| crystal | symmetry | case | theory | remark | result |
|---|---|---|---|---|---|
| WSi2 | I4/mmm | randomly placed W vacancies, 12.2 per 100 lattice sites, or 37% of the W sites | DFT-PBEsol | many defects may have changed form on relaxing; a cell changed shape, which a film might not allow | typical nearest-neighbour W–W separation 3.11 Å; typical nearest-neighbor distance from W to Si 2.53 Å; typical nearest-neighbour Si–Si separation 2.50 Å |
| B in place of one Nb atom 1.2 Å below the Si-terminated NbSi2(10-12) surface | - | B relaxes off the site | rev-vdW-DF2 | this method missed its lab check on pure metals; metastable, as the impurity lies lower away from the site | energy change on replacing one niobium atom with boron drawn from gaseous BH3 less 3/2 H2, the removed atom going to solid niobium 2.23 eV |
| diamond cubic Si | Fd-3m | S on Si's site next to interstitial C, charge +1, spin 1/2, about Cs symmetry, nucleus: Si with 1 C at 1.89 Å and 3 Si at 2.34 to 2.43 Å, 1.89 Å from the atom with the most spin | DFT-HSE06 | - | Voronoi spin population of the atom 0.009 electrons; spin-up minus spin-down s occupation in the atom's PAW sphere -0.004 electrons; p-orbital spin population in the atom's PAW sphere -0.010 electrons; d-projected spin magnetization within the atom's PAW sphere 0.010 electrons |
| H-covered In0.5Ga0.5P(001), 2×2 reconstructed | - | reaction GaCH3(g) + H* → GaH(CH3)* (insertion in a surface bond) at a surface P atom, one hydrogen bonded to each dimer, in-plane cell area 1.28 nm² | rev-vdW-DF2//r2SCAN+rVV10 | not checked against measurements; one random arrangement of the alloy | adsorption energy prior to reaction, negative for binding -0.73 eV; energy change on going from the separated reactants to the product -1.31 eV |